| crystal | system | theory | remark | EB(Ge 3d5/2) (adsorbate-free surface E_vac = 0, calibrated to one experimental line) [eV] | Ge 3d5/2 chemical shift referenced to the substrate's own Ge 3d5/2 line [eV] |
|---|---|---|---|---|---|
| Ge(100)-(2×1), with one H on each dimer atom | surface Ge atom (bonded to 3 Ge, and to Ga of the adsorbate; 0.1 Å above the adsorbate-free surface's top heavy atom) beside the adsorbed product of the step Ge-H* + GaMe3 → Ge-GaMe2* + CH4, coverage 0.78 per nm² | HSE06 ΔSCF on r²SCAN+rVV10 geometries | its lab check passed, but had no case like this; a 3p hole stands in for the 3d one; the product may have lower forms | 33.54 | -0.17 |